DFT results

Within DD-PBE0 on HSE06 geometries, the Ti_Al–Si_Al center in wurtzite aluminum nitride (charge -1, spin 3/2, about C1 symmetry, nucleus: Al with 4 N at 1.89 to 1.96 Å, 2.87 Å from the atom with the most spin) is found to have a ²⁷Al C_Q of -4.65 MHz and a site spin magnetisation (Voronoi-cell integration) of 0.172 electrons.